Calculated properties

formula  space group  case  theory  result  experiment
CaMg3GeN4  Cm  -  r²SCAN  theoretical density 3.49 g/cm3; energy above the lowest-energy combination of other phases 48 meV/atom; cohesive energy per atom 4.22 eV per atom  -
cubic Ca3Ru4Ge4  I-43m, no. 217  -  r²SCAN  theoretical density 6.27 g/cm3; cohesive energy per atom 4.83 eV per atom; total DOS at the Fermi energy 0.35 per eV per atom  -
rhombohedral LiNiF3  R3c, no. 161  -  r²SCAN  theoretical density 4.08 g/cm3; energy above the lowest-energy combination of other phases 8 meV/atom; cohesive energy per atom 4.39 eV per atom  -
Sc2CCl2  R-3m  -  r2SCAN+rVV10  theoretical density 3.19 g/cm3; energy above the lowest-energy combination of other phases -59 meV/atom; cohesive energy per atom 5.63 eV per atom  -
orthorhombic SrNi5As3  Cmcm, no. 63  -  GGA-PBE  theoretical density 7.28 g/cm3; energy above the lowest-energy combination of other phases -56 meV/atom; cohesive energy per atom 4.33 eV per atom; total DOS at the Fermi energy 0.56 per eV per atom  -
orthorhombic Na2CoO3  Cmcm, no. 63  -  r²SCAN  theoretical density 3.56 g/cm3; energy above the lowest-energy combination of other phases 50 meV/atom; cohesive energy per atom 3.99 eV per atom  -
tetragonal TiNb2Ge2  P4/mbm, no. 127  spin-paired calculation  r²SCAN  theoretical density 7.67 g/cm3; cohesive energy per atom 5.67 eV per atom; total DOS at the Fermi energy 0.273 per eV per atom  -
orthorhombic zinc metaborate  P2_12_12, no. 18  -  GGA-PBE  theoretical density 2.76 g/cm3; energy above the lowest-energy combination of other phases 58 meV/atom; cohesive energy per atom 5.82 eV per atom  ZnB2O4 (phase not stated): density = 4.2 g/cm³ (single crystal)